Computed values

the gas-phase ion-pair formation e⁻ + GaMe2(SH) → GaMe2⁺ + SH⁻ + e⁻ was studied in r2SCAN-D4//ωB97X-D3(BJ) (remark: not checked against measurements), where its thermochemical threshold at 0 K equals 7.54 eV.
Within ωB97M-V//ωB97X-D3(BJ), the gas-phase ion-pair formation e⁻ + SiMe2(tBu) → SiMe2⁻ + tBu⁺ + e⁻ (remark: not checked against measurements) is found to have a thermochemical threshold at 0 K of 8.44 eV.